Computed values

C18H18N4O6 (P1) / r2SCAN+rVV10 / number of 2p electrons per nitrogen atom in filled states 3.1 / VBM-referenced center of mass of the occupied N 2p partial DOS -5.90 eV